The etch step (*N)2Si(OH)2 + H2O(g) + NH3(g) → (*N)Si(OH)3 + *NH + NH3(g) (H2O breaking the Si-N back bond, with NH3 as the proton's relay; once the site has reacted with 1 H2O; the site also has a dative bond to *NH2) on β-Si3N4(0001) with 6.0 NH2 and 6.0 NH per nm² (1.50 nm² cell) was studied in ωB97M-V//r2SCAN+rVV10 with a CCSD(T) cluster correction (remark: r2SCAN+rVV10 missed its lab check on barriers; a barrierless path may exist; a higher saddle may lie on the way; a lower path may exist; other bonds change too; the saddle covers only a later part of the step; the saddle covers only part of the step), where its reverse activation energy from the adsorbed products equals 3.74 eV.

The etch step (*O)SiF3 + CH3F(g) → *OCH3 + SiF4(g) (CH3F breaking the last Si-O back bond; once the site has reacted with 1 HF) on α-quartz SiO2(0001) with 9.7 F per nm² (1.44 nm² cell) was studied in RPBE//r2SCAN+rVV10 (remark: r2SCAN+rVV10 missed its lab check on barriers; a barrierless path may exist; a higher saddle may lie on the way; other bonds change too; the saddle covers only a later part of the step; the saddle covers only part of the step), where its reverse activation energy relative to the adsorbed products equals 3.84 eV.